1. the gas-phase dissociative electron attachment e⁻ + TaCl(NMe2) → Ta(NMe2)⁻ + Cl: PBE0-D3(BJ)//ωB97X-D3(BJ) (remark: not checked against measurements; a ground state's spin is unsure) thermodynamic threshold energy at 0 K 4.80 eV